Calculated properties

When gaseous In(NH2) (name: amidoindium) is calculated with binary-encounter-Bethe (BEB) theory on Hartree-Fock orbitals with an ωB97M-V threshold (remark: not checked against measurements), the total ionisation cross section σ_ion for 10 eV electrons is 0.358 Å², the total ionisation cross section σ_ion for 12 eV electrons is 1.08 Å², the total ionisation cross section σ_ion for 15 eV electrons is 2.04 Å², the total ionisation cross section σ_ion for 20 eV electrons is 3.50 Å², the total ionisation cross section σ_ion for 30 eV electrons is 5.25 Å² and the total ionisation cross section σ_ion for 50 eV electrons is 6.80 Å².

We ran binary-encounter-Bethe (BEB) theory on Hartree-Fock orbitals with an ωB97M-V threshold on gaseous ZrF3(NMe2) (name: (dimethylamido)trifluorozirconium) (remark: not checked against measurements; Hartree-Fock's electronic state may differ from DFT's) and found that its total ionisation cross section σ_ion for 10 eV electrons is 0.125 Å², its total ionisation cross section σ_ion for 12 eV electrons is 0.416 Å², its total ionisation cross section σ_ion for 15 eV electrons is 0.922 Å², its total ionisation cross section σ_ion for 20 eV electrons is 2.88 Å², its total ionisation cross section σ_ion for 30 eV electrons is 7.02 Å² and its total ionisation cross section σ_ion for 50 eV electrons is 11.2 Å².

When gaseous Ta(SiMe3)Cl4 (name: tetrachloro(trimethylsilyl)tantalum) is calculated with binary-encounter-Bethe (BEB) theory on Hartree-Fock orbitals with an ωB97M-V threshold (remark: not checked against measurements; Hartree-Fock's electronic state may differ from DFT's), the total ionisation cross section σ_ion for 10 eV electrons is 0.185 Å², the total ionisation cross section σ_ion for 12 eV electrons is 0.557 Å², the total ionisation cross section σ_ion for 15 eV electrons is 2.80 Å², the total ionisation cross section σ_ion for 20 eV electrons is 9.56 Å², the total ionisation cross section σ_ion for 30 eV electrons is 18.7 Å² and the total ionisation cross section σ_ion for 50 eV electrons is 26.0 Å².

When gaseous MnCl(CO)3 (name: tricarbonylchloromanganese) is calculated with binary-encounter-Bethe (BEB) theory on Hartree-Fock orbitals with an ωB97M-V threshold (remark: not checked against measurements; its ionization threshold is unsure; Hartree-Fock's electronic state may differ from DFT's), the total ionisation cross section σ_ion for 10 eV electrons is 0.0600 Å², the total ionisation cross section σ_ion for 12 eV electrons is 0.296 Å², the total ionisation cross section σ_ion for 15 eV electrons is 1.12 Å², the total ionisation cross section σ_ion for 20 eV electrons is 2.88 Å², the total ionisation cross section σ_ion for 30 eV electrons is 6.83 Å² and the total ionisation cross section σ_ion for 50 eV electrons is 11.0 Å².

When gaseous GeI4 (name: germanium tetraiodide) is calculated with binary-encounter-Bethe (BEB) theory on Hartree-Fock orbitals with an ωB97M-V threshold (remark: not checked against measurements), the total ionisation cross section σ_ion for 10 eV electrons is 0.288 Å², the total ionisation cross section σ_ion for 12 eV electrons is 2.55 Å², the total ionisation cross section σ_ion for 15 eV electrons is 7.21 Å², the total ionisation cross section σ_ion for 20 eV electrons is 13.4 Å², the total ionisation cross section σ_ion for 30 eV electrons is 20.1 Å² and the total ionisation cross section σ_ion for 50 eV electrons is 23.6 Å².

When gaseous IrMeCl (name: chloro(methyl)iridium) is calculated with binary-encounter-Bethe (BEB) theory on Hartree-Fock orbitals with an ωB97M-V threshold (remark: not checked against measurements; its ionization threshold is unsure; Hartree-Fock's electronic state may differ from DFT's; a ground state's spin is unsure), the total ionisation cross section σ_ion for 10 eV electrons is 0.0904 Å², the total ionisation cross section σ_ion for 12 eV electrons is 0.584 Å², the total ionisation cross section σ_ion for 15 eV electrons is 2.03 Å², the total ionisation cross section σ_ion for 20 eV electrons is 4.82 Å², the total ionisation cross section σ_ion for 30 eV electrons is 8.52 Å² and the total ionisation cross section σ_ion for 50 eV electrons is 11.5 Å².

We ran binary-encounter-Bethe (BEB) theory on Hartree-Fock orbitals with an ωB97M-V threshold on gaseous InMe2(OH) (name: hydroxodimethylindium) (remark: not checked against measurements) and found that its total ionisation cross section σ_ion for 10 eV electrons is 0.0459 Å², its total ionisation cross section σ_ion for 12 eV electrons is 0.386 Å², its total ionisation cross section σ_ion for 15 eV electrons is 1.29 Å², its total ionisation cross section σ_ion for 20 eV electrons is 3.83 Å², its total ionisation cross section σ_ion for 30 eV electrons is 7.36 Å² and its total ionisation cross section σ_ion for 50 eV electrons is 10.7 Å².

We ran binary-encounter-Bethe (BEB) theory on Hartree-Fock orbitals with an ωB97M-V threshold on gaseous InH(NH2)2 (name: diamidohydridoindium) (remark: not checked against measurements) and found that its total ionisation cross section σ_ion for 10 eV electrons is 0.146 Å², its total ionisation cross section σ_ion for 12 eV electrons is 0.613 Å², its total ionisation cross section σ_ion for 15 eV electrons is 1.74 Å², its total ionisation cross section σ_ion for 20 eV electrons is 3.71 Å², its total ionisation cross section σ_ion for 30 eV electrons is 6.43 Å² and its total ionisation cross section σ_ion for 50 eV electrons is 8.99 Å².

When gaseous NiHI (name: hydridoiodonickel) is calculated with binary-encounter-Bethe (BEB) theory on Hartree-Fock orbitals with an ωB97M-V threshold (remark: not checked against measurements; Hartree-Fock's electronic state may differ from DFT's), the total ionisation cross section σ_ion for 10 eV electrons is 0.205 Å², the total ionisation cross section σ_ion for 12 eV electrons is 1.25 Å², the total ionisation cross section σ_ion for 15 eV electrons is 3.01 Å², the total ionisation cross section σ_ion for 20 eV electrons is 5.21 Å², the total ionisation cross section σ_ion for 30 eV electrons is 7.65 Å² and the total ionisation cross section σ_ion for 50 eV electrons is 9.03 Å².

When gaseous AsCl (name: arsenic monochloride) is calculated with binary-encounter-Bethe (BEB) theory on Hartree-Fock orbitals with an ωB97M-V threshold (remark: not checked against measurements), the total ionisation cross section σ_ion for 10 eV electrons is 0.243 Å², the total ionisation cross section σ_ion for 12 eV electrons is 0.723 Å², the total ionisation cross section σ_ion for 15 eV electrons is 1.78 Å², the total ionisation cross section σ_ion for 20 eV electrons is 3.61 Å², the total ionisation cross section σ_ion for 30 eV electrons is 5.79 Å² and the total ionisation cross section σ_ion for 50 eV electrons is 7.20 Å².

When gaseous Si(NCO)3 (name: tris(isocyanato)silicon) is calculated with binary-encounter-Bethe (BEB) theory on Hartree-Fock orbitals with an ωB97M-V threshold (remark: not checked against measurements), the total ionisation cross section σ_ion for 10 eV electrons is 0.139 Å², the total ionisation cross section σ_ion for 12 eV electrons is 0.329 Å², the total ionisation cross section σ_ion for 15 eV electrons is 1.10 Å², the total ionisation cross section σ_ion for 20 eV electrons is 3.12 Å², the total ionisation cross section σ_ion for 30 eV electrons is 7.50 Å² and the total ionisation cross section σ_ion for 50 eV electrons is 11.9 Å².

When gaseous SnCl2(NHMe2) (name: dichloro(dimethylamine)tin) is calculated with binary-encounter-Bethe (BEB) theory on Hartree-Fock orbitals with an ωB97M-V threshold (remark: not checked against measurements), the total ionisation cross section σ_ion for 10 eV electrons is 0.255 Å², the total ionisation cross section σ_ion for 12 eV electrons is 0.892 Å², the total ionisation cross section σ_ion for 15 eV electrons is 3.12 Å², the total ionisation cross section σ_ion for 20 eV electrons is 7.20 Å², the total ionisation cross section σ_ion for 30 eV electrons is 12.9 Å² and the total ionisation cross section σ_ion for 50 eV electrons is 17.2 Å².

When gaseous VCl3(NCO) (name: trichloro(isocyanato)vanadium) is calculated with binary-encounter-Bethe (BEB) theory on Hartree-Fock orbitals with an ωB97M-V threshold (remark: not checked against measurements; Hartree-Fock's electronic state may differ from DFT's), the total ionisation cross section σ_ion for 10 eV electrons is 0.0266 Å², the total ionisation cross section σ_ion for 12 eV electrons is 0.165 Å², the total ionisation cross section σ_ion for 15 eV electrons is 1.06 Å², the total ionisation cross section σ_ion for 20 eV electrons is 4.32 Å², the total ionisation cross section σ_ion for 30 eV electrons is 9.27 Å² and the total ionisation cross section σ_ion for 50 eV electrons is 13.7 Å².

When gaseous AsH2Br (name: bromoarsine) is calculated with binary-encounter-Bethe (BEB) theory on Hartree-Fock orbitals with an ωB97M-V threshold (remark: not checked against measurements), the total ionisation cross section σ_ion for 10 eV electrons is 0.0101 Å², the total ionisation cross section σ_ion for 12 eV electrons is 0.508 Å², the total ionisation cross section σ_ion for 15 eV electrons is 1.94 Å², the total ionisation cross section σ_ion for 20 eV electrons is 4.29 Å², the total ionisation cross section σ_ion for 30 eV electrons is 6.99 Å² and the total ionisation cross section σ_ion for 50 eV electrons is 8.70 Å².

When gaseous CFClBrI (name: bromochlorofluoroiodomethane) is calculated with binary-encounter-Bethe (BEB) theory on Hartree-Fock orbitals with an ωB97M-V threshold (remark: not checked against measurements), the total ionisation cross section σ_ion for 10 eV electrons is 0.0214 Å², the total ionisation cross section σ_ion for 12 eV electrons is 0.633 Å², the total ionisation cross section σ_ion for 15 eV electrons is 2.55 Å², the total ionisation cross section σ_ion for 20 eV electrons is 5.74 Å², the total ionisation cross section σ_ion for 30 eV electrons is 9.95 Å² and the total ionisation cross section σ_ion for 50 eV electrons is 13.2 Å².

When gaseous SeF2 (name: selenium difluoride) is calculated with binary-encounter-Bethe (BEB) theory on Hartree-Fock orbitals with an ωB97M-V threshold (remark: not checked against measurements), the total ionisation cross section σ_ion for 10 eV electrons is 0.000323 Å², the total ionisation cross section σ_ion for 12 eV electrons is 0.287 Å², the total ionisation cross section σ_ion for 15 eV electrons is 0.689 Å², the total ionisation cross section σ_ion for 20 eV electrons is 1.39 Å², the total ionisation cross section σ_ion for 30 eV electrons is 2.98 Å² and the total ionisation cross section σ_ion for 50 eV electrons is 4.56 Å².

We ran binary-encounter-Bethe (BEB) theory on Hartree-Fock orbitals with an ωB97M-V threshold on gaseous C2F3Cl (name: chlorotrifluoroethylene) (remark: not checked against measurements) and found that its total ionisation cross section σ_ion for 10 eV electrons is 0.00411 Å², its total ionisation cross section σ_ion for 12 eV electrons is 0.219 Å², its total ionisation cross section σ_ion for 15 eV electrons is 0.628 Å², its total ionisation cross section σ_ion for 20 eV electrons is 1.72 Å², its total ionisation cross section σ_ion for 30 eV electrons is 4.23 Å² and its total ionisation cross section σ_ion for 50 eV electrons is 7.03 Å².

We ran binary-encounter-Bethe (BEB) theory on Hartree-Fock orbitals with an ωB97M-V threshold on gaseous IrH2 (name: iridium dihydride) (remark: not checked against measurements; Hartree-Fock's electronic state may differ from DFT's) and found that its total ionisation cross section σ_ion for 10 eV electrons is 0.143 Å², its total ionisation cross section σ_ion for 12 eV electrons is 0.716 Å², its total ionisation cross section σ_ion for 15 eV electrons is 2.03 Å², its total ionisation cross section σ_ion for 20 eV electrons is 3.97 Å², its total ionisation cross section σ_ion for 30 eV electrons is 6.21 Å² and its total ionisation cross section σ_ion for 50 eV electrons is 7.70 Å².

When gaseous GeH(OMe) (name: hydrido(methoxo)germanium) is calculated with binary-encounter-Bethe (BEB) theory on Hartree-Fock orbitals with an ωB97M-V threshold (remark: not checked against measurements), the total ionisation cross section σ_ion for 10 eV electrons is 0.152 Å², the total ionisation cross section σ_ion for 12 eV electrons is 0.617 Å², the total ionisation cross section σ_ion for 15 eV electrons is 1.57 Å², the total ionisation cross section σ_ion for 20 eV electrons is 3.32 Å², the total ionisation cross section σ_ion for 30 eV electrons is 5.87 Å² and the total ionisation cross section σ_ion for 50 eV electrons is 7.81 Å².

We ran binary-encounter-Bethe (BEB) theory on Hartree-Fock orbitals with an ωB97M-V threshold on gaseous CdI (name: cadmium monoiodide) (remark: not checked against measurements) and found that its total ionisation cross section σ_ion for 10 eV electrons is 0.505 Å², its total ionisation cross section σ_ion for 12 eV electrons is 1.87 Å², its total ionisation cross section σ_ion for 15 eV electrons is 3.84 Å², its total ionisation cross section σ_ion for 20 eV electrons is 6.04 Å², its total ionisation cross section σ_ion for 30 eV electrons is 8.52 Å² and its total ionisation cross section σ_ion for 50 eV electrons is 9.96 Å².

When gaseous ZnMe(OMe) (name: methoxo(methyl)zinc) is calculated with binary-encounter-Bethe (BEB) theory on Hartree-Fock orbitals with an ωB97M-V threshold (remark: not checked against measurements), the total ionisation cross section σ_ion for 10 eV electrons is 0.0670 Å², the total ionisation cross section σ_ion for 12 eV electrons is 0.436 Å², the total ionisation cross section σ_ion for 15 eV electrons is 1.28 Å², the total ionisation cross section σ_ion for 20 eV electrons is 3.34 Å², the total ionisation cross section σ_ion for 30 eV electrons is 6.47 Å² and the total ionisation cross section σ_ion for 50 eV electrons is 9.32 Å².

We ran binary-encounter-Bethe (BEB) theory on Hartree-Fock orbitals with an ωB97M-V threshold on gaseous Ru(chd)(CO)3 (name: tricarbonyl(1,3-cyclohexadiene)ruthenium) (remark: not checked against measurements; Hartree-Fock's electronic state may differ from DFT's) and found that its total ionisation cross section σ_ion for 10 eV electrons is 0.418 Å², its total ionisation cross section σ_ion for 12 eV electrons is 1.32 Å², its total ionisation cross section σ_ion for 15 eV electrons is 3.34 Å², its total ionisation cross section σ_ion for 20 eV electrons is 7.80 Å², its total ionisation cross section σ_ion for 30 eV electrons is 15.9 Å² and its total ionisation cross section σ_ion for 50 eV electrons is 23.3 Å².

When gaseous BeS (name: beryllium monosulfide) is calculated with binary-encounter-Bethe (BEB) theory on Hartree-Fock orbitals with an ωB97M-V threshold (remark: not checked against measurements), the total ionisation cross section σ_ion for 10 eV electrons is 0.419 Å², the total ionisation cross section σ_ion for 12 eV electrons is 1.47 Å², the total ionisation cross section σ_ion for 15 eV electrons is 3.03 Å², the total ionisation cross section σ_ion for 20 eV electrons is 4.80 Å², the total ionisation cross section σ_ion for 30 eV electrons is 6.55 Å² and the total ionisation cross section σ_ion for 50 eV electrons is 7.32 Å².

We ran binary-encounter-Bethe (BEB) theory on Hartree-Fock orbitals with an ωB97M-V threshold on gaseous SeI (name: selenium monoiodide) (remark: not checked against measurements) and found that its total ionisation cross section σ_ion for 10 eV electrons is 0.232 Å², its total ionisation cross section σ_ion for 12 eV electrons is 1.01 Å², its total ionisation cross section σ_ion for 15 eV electrons is 2.85 Å², its total ionisation cross section σ_ion for 20 eV electrons is 5.29 Å², its total ionisation cross section σ_ion for 30 eV electrons is 7.91 Å² and its total ionisation cross section σ_ion for 50 eV electrons is 9.36 Å².

We ran binary-encounter-Bethe (BEB) theory on Hartree-Fock orbitals with an ωB97M-V threshold on gaseous GeClI3 (name: chlorotriiodogermane) (remark: not checked against measurements) and found that its total ionisation cross section σ_ion for 10 eV electrons is 0.0601 Å², its total ionisation cross section σ_ion for 12 eV electrons is 1.44 Å², its total ionisation cross section σ_ion for 15 eV electrons is 5.09 Å², its total ionisation cross section σ_ion for 20 eV electrons is 10.6 Å², its total ionisation cross section σ_ion for 30 eV electrons is 16.8 Å² and its total ionisation cross section σ_ion for 50 eV electrons is 20.5 Å².

When gaseous Zn(dmae)2 (name: bis(2-dimethylaminoethoxo)zinc) is calculated with binary-encounter-Bethe (BEB) theory on Hartree-Fock orbitals with an ωB97M-V threshold (remark: not checked against measurements), the total ionisation cross section σ_ion for 10 eV electrons is 0.255 Å², the total ionisation cross section σ_ion for 12 eV electrons is 1.07 Å², the total ionisation cross section σ_ion for 15 eV electrons is 3.00 Å², the total ionisation cross section σ_ion for 20 eV electrons is 8.56 Å², the total ionisation cross section σ_ion for 30 eV electrons is 17.9 Å² and the total ionisation cross section σ_ion for 50 eV electrons is 26.8 Å².

When gaseous Te(NCO)2 (name: bis(isocyanato)tellurium) is calculated with binary-encounter-Bethe (BEB) theory on Hartree-Fock orbitals with an ωB97M-V threshold (remark: not checked against measurements), the total ionisation cross section σ_ion for 10 eV electrons is 0.266 Å², the total ionisation cross section σ_ion for 12 eV electrons is 0.727 Å², the total ionisation cross section σ_ion for 15 eV electrons is 1.78 Å², the total ionisation cross section σ_ion for 20 eV electrons is 3.84 Å², the total ionisation cross section σ_ion for 30 eV electrons is 7.55 Å² and the total ionisation cross section σ_ion for 50 eV electrons is 10.9 Å².

We ran binary-encounter-Bethe (BEB) theory on Hartree-Fock orbitals with an ωB97M-V threshold on gaseous pyrimidine (remark: not checked against measurements) and found that its total ionisation cross section σ_ion for 10 eV electrons is 0.0111 Å², its total ionisation cross section σ_ion for 12 eV electrons is 0.381 Å², its total ionisation cross section σ_ion for 15 eV electrons is 1.38 Å², its total ionisation cross section σ_ion for 20 eV electrons is 3.38 Å², its total ionisation cross section σ_ion for 30 eV electrons is 6.80 Å² and its total ionisation cross section σ_ion for 50 eV electrons is 9.99 Å².

We ran binary-encounter-Bethe (BEB) theory on Hartree-Fock orbitals with an ωB97M-V threshold on gaseous TaO(OH)2 (name: dihydroxooxotantalum) (remark: not checked against measurements; Hartree-Fock's electronic state may differ from DFT's) and found that its total ionisation cross section σ_ion for 10 eV electrons is 0.188 Å², its total ionisation cross section σ_ion for 12 eV electrons is 0.398 Å², its total ionisation cross section σ_ion for 15 eV electrons is 1.02 Å², its total ionisation cross section σ_ion for 20 eV electrons is 2.77 Å², its total ionisation cross section σ_ion for 30 eV electrons is 5.47 Å² and its total ionisation cross section σ_ion for 50 eV electrons is 7.89 Å².

When gaseous La(SMe)3 (name: tris(methanethiolato)lanthanum) is calculated with binary-encounter-Bethe (BEB) theory on Hartree-Fock orbitals with an ωB97M-V threshold (remark: not checked against measurements; Hartree-Fock's electronic state may differ from DFT's), the total ionisation cross section σ_ion for 10 eV electrons is 0.616 Å², the total ionisation cross section σ_ion for 12 eV electrons is 2.98 Å², the total ionisation cross section σ_ion for 15 eV electrons is 6.50 Å², the total ionisation cross section σ_ion for 20 eV electrons is 12.2 Å², the total ionisation cross section σ_ion for 30 eV electrons is 19.4 Å² and the total ionisation cross section σ_ion for 50 eV electrons is 24.8 Å².

When gaseous ZrCl3(NC4H8) (name: trichloro(pyrrolidino)zirconium) is calculated with binary-encounter-Bethe (BEB) theory on Hartree-Fock orbitals with an ωB97M-V threshold (remark: not checked against measurements; Hartree-Fock's electronic state may differ from DFT's), the total ionisation cross section σ_ion for 10 eV electrons is 0.134 Å², the total ionisation cross section σ_ion for 12 eV electrons is 0.432 Å², the total ionisation cross section σ_ion for 15 eV electrons is 2.49 Å², the total ionisation cross section σ_ion for 20 eV electrons is 8.00 Å², the total ionisation cross section σ_ion for 30 eV electrons is 15.8 Å² and the total ionisation cross section σ_ion for 50 eV electrons is 22.4 Å².

When gaseous CHFCl (name: chlorofluoromethyl radical) is calculated with binary-encounter-Bethe (BEB) theory on Hartree-Fock orbitals with an ωB97M-V threshold (remark: not checked against measurements), the total ionisation cross section σ_ion for 10 eV electrons is 0.0579 Å², the total ionisation cross section σ_ion for 12 eV electrons is 0.199 Å², the total ionisation cross section σ_ion for 15 eV electrons is 0.599 Å², the total ionisation cross section σ_ion for 20 eV electrons is 1.65 Å², the total ionisation cross section σ_ion for 30 eV electrons is 3.52 Å² and the total ionisation cross section σ_ion for 50 eV electrons is 5.31 Å².